According to r²SCAN, ScCmO3 (No. 62) has a formation energy of -3.71 eV/atom.
According to r²SCAN+D4, ScAlCO (No. 166) has a formation energy of -1.95 eV/atom.
At the r²SCAN level, Ca9Ag4Si5 (No. 123) shows a formation energy of -0.32 eV/atom.
According to r²SCAN, BaRh2Sb2 (No. 139) (spin polarisation off) has a formation energy of -0.77 eV/atom.